Simulation summary

Crystal, Space group, Case, Method, Work function [eV], experiment
Pt3Ni5, R3m, "(11-20) surface, 5.3 Å film", DFT-r2SCAN, 4.8, -
(1 1 0) GaPtCoMn surface, "F-43m, #216", film 4.2 angstroms in thickness, DFT (LDA), 4.8, -
IrSr2, -, "thin (110)-oriented layer, approx. thickness 8 Å, Rh instead of the outermost Ir", rev-vdW-DF2, 3.1, -
Si3C2Ge, Pmn21, "(100) surface, 4.7 Å film", DFT (LDA), 4.9, -
(1 0 0) Sn2Ga2In3 surface, "C2/m, #12", film 5.1 angstroms in thickness, DFT-PBEsol, 4.2, -
TiAgIn, -, "(11-20) film, about 9 Å thick, with Au for the outermost Ag", DFT-HSE06, 4.6, -
L12 Fe3Ni, Pm-3m, "(111) surface, 8.0 Å film", rVV10, 5.3, -
(0 1 0) Rh5V surface, "Cmmm, #65", film 11.2 angstroms in thickness, r2SCAN+SOC, 4.7, -
AuO, P21/c, "(110) surface, 10.9 Å film", DFT (LDA), 6.6, -
HfNiGe, P63mc, "(10-10) surface, 10.5 Å film", BEEF-vdW, 5.0, -
Zr2TiNbN4, P-6m2, "(11-20) surface, 7.6 Å film", BEEF-vdW, 4.0, -
(1 1 0) CuAg9 surface, "P4/m, #83", film 13.5 angstroms in thickness, DFT-r2SCAN, 4.0, -
(11-20) FePtO2 surface, "R-3m, #166", film 6.9 angstroms in thickness, DFT-HSE06, 4.2, -
(0 0 1) SrN surface, "C2/m, #12", film 19.9 angstroms in thickness, optB88-vdW, 1.9, -
V4Cr5, I4/mmm, "(110) surface, 12.2 Å film", DFT (LDA), 5.1, -
RhPt4, R-3m, "(10-11) surface, 7.1 Å film", DFT (LDA), 5.7, -
YB2C2, I4/mcm, "(101) surface, 8.5 Å film", r2SCAN+D3(BJ), 3.1, -
(11-20) AlInPt2Mg4 surface, "P-6m2, #187", film 9.0 angstroms in thickness, DFT-r2SCAN, 4.2, -
Ru2AuAl3, P4/mmm, "(110) surface, 4.3 Å film", MS0, 4.7, -
(1 0 0) Al3Pt surface, "Pnma, #62", film 3.4 angstroms in thickness, HSE12s, 4.6, -
HfTi2C, Cmmm, "(100) surface, 6.9 Å film", DFT-PBEsol, 4.1, -
(10-10) CuNi3Y2 surface, "P63/mmc, #194", film 4.4 angstroms in thickness, DFT-r2SCAN, 3.2, -
SrTaIr, P4/nmm, "(100) surface, 4.5 Å film", vdW-DF2, 1.9, -
Pd2NiSn4, R-3m, "(10-11) surface, 14.4 Å film", DFT-r2SCAN, 4.5, -
(10-10) SnPtLu surface, "P-62m, #189", film 6.4 angstroms in thickness, DFT-HSE06, 3.5, -
(1 0 1) Ni2WTi3 surface, "P4/mmm, #123", film 11.7 angstroms in thickness, DFT-HSE06, 4.0, -
Y5TeSe5, C2/m, "(010) surface, 8.6 Å film", DFT-r2SCAN, 2.9, -
CaLa2Zn, Immm, "(001) surface, 6.1 Å film", DFT-PBEsol, 2.7, -
ScAg4, I4/m, "(110) surface, 4.6 Å film", HSE03, 4.0, -
In4Cu2Au, -, "thin (100)-oriented layer, ~11 Å thick, indexed on the ordered crystal's axes", optB88-vdW, 4.4, -
FeB, Cmcm, "(100) surface, 8.5 Å film", DFT (LDA), 4.8, FeB (Pnma): work function = 3.6 eV
Ag7Cu3, Amm2, "(010) surface, 4.0 Å film", DFT-r2SCAN, 4.5, -